Relaxed structures from a DFT study of SF6 adsorbed on θ-TaN(0001), with a full layer of NH in the places of the next N

They can include metastable forms and reference structures, such as a clean host or a free molecule. Learned potentials proposed many of the starting structures, and made any amorphous part.

A slab (F6H12N48STa48), relaxed in rev-vdW-DF2 with the first 36 atoms held:
115
Lattice="10.1844 0 0 -5.0922 8.8199 0 0 0 32.1088" pbc="T T F"
Ta 0 0 5.017
Ta 5.092 0 5.017
Ta 2.546 1.47 5.017
Ta 7.638 1.47 5.017
Ta 0 2.94 5.017
Ta 5.092 2.94 5.017
Ta -2.546 4.41 5.017
Ta 2.546 4.41 5.017
Ta 0 5.88 5.017
Ta 5.092 5.88 5.017
Ta -2.546 7.35 5.017
Ta 2.546 7.35 5.017
N 3.394 0 6.462
N 8.487 0 6.462
N 0.849 1.47 6.462
N 5.941 1.47 6.462
N -1.698 2.94 6.462
N 3.395 2.94 6.462
N 0.849 4.41 6.462
N 5.941 4.41 6.462
N -1.698 5.88 6.462
N 3.394 5.88 6.462
N -4.243 7.35 6.462
N 0.849 7.35 6.462
Ta 0 0 7.907
Ta 5.092 0 7.907
Ta 2.546 1.47 7.907
Ta 7.638 1.47 7.907
Ta 0 2.94 7.907
Ta 5.092 2.94 7.907
Ta -2.546 4.41 7.907
Ta 2.546 4.41 7.907
Ta 0 5.88 7.907
Ta 5.092 5.88 7.907
Ta -2.546 7.35 7.907
Ta 2.546 7.35 7.907
N 8.492 0 9.339
N 0.846 1.467 9.339
N 5.944 1.476 9.336
N 3.392 2.943 9.34
N 0.844 4.409 9.338
N 3.394 5.875 9.339
N -4.241 7.345 9.337
N 0.846 7.351 9.338
N -1.696 8.819 9.339
N -1.704 2.951 9.359
N 5.954 4.41 9.359
N -1.704 5.869 9.36
Ta 5.098 0.011 10.788
Ta 2.545 1.47 10.793
Ta 7.65 1.466 10.796
Ta -0.004 2.929 10.798
Ta 5.083 2.949 10.797
Ta 2.532 4.411 10.797
Ta -0.004 5.887 10.798
Ta 5.084 5.871 10.799
Ta 2.548 7.348 10.79
Ta -2.536 7.351 10.801
Ta -5.085 8.808 10.796
Ta -2.546 4.41 10.931
N 0.846 1.466 12.206
N 5.953 1.486 12.215
N 3.391 2.945 12.207
N 8.534 2.852 12.18
N 0.828 4.414 12.221
N 5.842 4.409 12.185
N 3.389 5.881 12.208
N -1.642 5.965 12.191
N -4.229 7.329 12.226
N 0.847 7.36 12.17
N -1.687 8.815 12.204
N 3.398 8.816 12.203
Ta 2.539 1.471 13.646
Ta 5.118 0.007 13.659
Ta 7.689 1.469 13.662
Ta -0.028 2.906 13.666
Ta 5.067 2.985 13.661
Ta 2.513 4.411 13.665
Ta 5.075 5.837 13.667
Ta -0.016 5.935 13.701
Ta -2.488 7.344 13.674
Ta 2.525 7.349 13.659
Ta -5.073 8.797 13.661
N 0.857 7.365 14.827
N 3.389 0.029 14.872
N 0.853 1.462 14.876
N 5.985 1.565 14.856
N 3.382 2.939 14.887
N 0.765 4.393 14.883
N 3.393 5.872 14.884
N 5.98 7.272 14.877
N 3.412 8.811 14.881
N 8.508 2.884 15.03
N 5.866 4.405 15.047
N -1.656 5.951 15.086
H 0.909 1.526 15.894
H 6.021 1.63 15.879
H 8.814 2.324 15.858
H 3.42 2.874 15.907
H 0.674 4.419 15.903
H 5.219 4.406 15.853
H 3.402 5.974 15.902
H -1.321 6.504 15.911
H -4.15 7.202 15.898
H -1.649 8.795 15.895
H 3.344 8.809 15.902
Ta -2.549 4.426 16.154
H 0.371 7.491 16.23
F -0.16 7.537 17.099
F 6.815 3.035 17.261
F -0.997 4.258 17.332
F 6.84 5.746 17.309
F 0.792 1.965 18.014
S -0.82 1.76 18.165
F 9.386 0.148 18.397

A slab (F6H12N48STa48), relaxed in vdW-DF2 with the first 36 atoms held:
115
Lattice="10.427 0 0 -5.2135 9.03 0 0 0 32.8736" pbc="T T F"
Ta 0 0 5.137
Ta 5.214 0 5.137
Ta 2.606 1.505 5.137
Ta 7.82 1.505 5.137
Ta 0 3.01 5.137
Ta 5.214 3.01 5.137
Ta -2.606 4.515 5.137
Ta 2.606 4.515 5.137
Ta 0 6.02 5.137
Ta 5.213 6.02 5.137
Ta -2.606 7.525 5.137
Ta 2.606 7.525 5.137
N 3.475 0 6.616
N 8.689 0 6.616
N 0.869 1.505 6.616
N 6.083 1.505 6.616
N -1.738 3.01 6.616
N 3.475 3.01 6.616
N 0.869 4.515 6.616
N 6.083 4.515 6.616
N -1.738 6.02 6.616
N 3.475 6.02 6.616
N -4.345 7.525 6.616
N 0.869 7.525 6.616
Ta 0 0 8.095
Ta 5.214 0 8.095
Ta 2.606 1.505 8.095
Ta 7.82 1.505 8.095
Ta 0 3.01 8.095
Ta 5.214 3.01 8.095
Ta -2.606 4.515 8.095
Ta 2.606 4.515 8.095
Ta 0 6.02 8.095
Ta 5.213 6.02 8.095
Ta -2.606 7.525 8.095
Ta 2.606 7.525 8.095
N 3.479 0.003 9.557
N 0.865 1.501 9.563
N 6.085 1.51 9.559
N -1.742 3.017 9.583
N 3.472 3.013 9.562
N 0.864 4.511 9.558
N 6.09 4.514 9.582
N -1.741 6.013 9.571
N 3.474 6.015 9.563
N 0.869 7.529 9.558
N 6.081 7.519 9.557
N 3.479 9.028 9.562
Ta 5.221 0.013 11.05
Ta -0.001 6.034 11.044
Ta -2.594 7.532 11.042
Ta 2.605 1.506 11.053
Ta 7.833 1.502 11.06
Ta -0.008 2.996 11.063
Ta 5.204 3.02 11.06
Ta 2.59 4.513 11.057
Ta 5.205 6.006 11.062
Ta 2.608 7.522 11.054
Ta 5.219 9.015 11.055
Ta -2.605 4.517 11.192
N -1.681 6.117 12.4
N 0.863 1.496 12.503
N 6.094 1.526 12.513
N 8.736 2.921 12.483
N 3.467 3.01 12.499
N 0.832 4.514 12.52
N 5.982 4.512 12.481
N 3.47 6.009 12.504
N -4.325 7.493 12.516
N 0.862 7.527 12.491
N -1.731 9.027 12.487
N 3.479 9.021 12.497
Ta 5.219 0.011 13.976
Ta 2.603 1.501 13.979
Ta 7.873 1.493 14.002
Ta -0.039 2.954 14.015
Ta 5.182 3.054 14.004
Ta 2.564 4.504 13.99
Ta 5.189 5.958 14.014
Ta -0.068 6.052 13.994
Ta -2.543 7.479 13.987
Ta 2.605 7.515 13.979
Ta 5.223 8.988 13.983
N 0.878 1.465 15.225
N 6.127 1.585 15.19
N 3.449 2.998 15.226
N 0.771 4.499 15.21
N -1.804 5.917 15.157
N 3.444 6.01 15.227
N 6.12 7.436 15.202
N 0.866 7.516 15.208
N -1.747 9.024 15.195
N 3.483 8.995 15.215
N 8.727 2.89 15.445
N 5.984 4.502 15.427
H 0.891 1.502 16.242
H 6.162 1.63 16.209
H 3.486 2.949 16.242
H 0.687 4.521 16.226
H 3.483 6.046 16.244
H -4.251 7.385 16.218
H 0.826 7.454 16.225
H -1.8 8.933 16.211
H 3.447 9.021 16.231
H 8.966 2.328 16.268
H 5.402 4.393 16.263
Ta -2.505 4.617 16.435
F -0.958 4.516 17.631
F 6.967 3.302 17.699
F -3.261 6.044 17.66
H -2.486 7.438 18.073
F -2.079 8.306 18.122
F 8.388 0.841 18.177
S 6.769 0.866 18.6
F 1.41 8.254 18.829
